formula	space group	case	functional	Cu–Cu bond length (most elongated bond, mean linear strain ε = 0%) [Å]	Cu–Cu bond length (most elongated bond, mean linear strain ε = 0.8%) [Å]	Cu–Cu bond length (most elongated bond, mean linear strain ε = 2%) [Å]	Cu–Cu bond length (most elongated bond, mean linear strain ε = 4%) [Å]	Cu–Cu bond length (most elongated bond, mean linear strain ε = 6%) [Å]	Cu–Cu bond length (most elongated bond, mean linear strain ε = 8%) [Å]
cubic copper (Cu)	#225	triaxial tension, σ_1 = σ_2 = σ_3	r²SCAN	2.527	2.547	2.577	2.628	2.678	2.729